First-principles data

GGA-PBEsol run on Be1 S4 Zn3 (space group No. 156) finished: directionally averaged long-wavelength refractive index = 2.419, extraordinary minus ordinary refractive index = 0.049
PET-MAD-S 1.6 (machine-learned potential) run on NaSrAlF6 (space group P312) (remark: without LO-TO splitting) finished: ω_max(Γ) = 556 1/cm